Calculated properties

- monoclinic hafnium oxide (#14), (H_i + H_i) complex: PBE0 binding energy (positive if they attract) (H_i(+1) + H_i(+1) → H_i–H_i(+2)) -0.15 eV, binding energy (positive if they attract) (H_i(-1) + H_i(+1) → H_i–H_i(0)) 1.05 eV, binding energy (positive if they attract) (H_i(-1) + H_i(-1) → H_i–H_i(-2)) -0.09 eV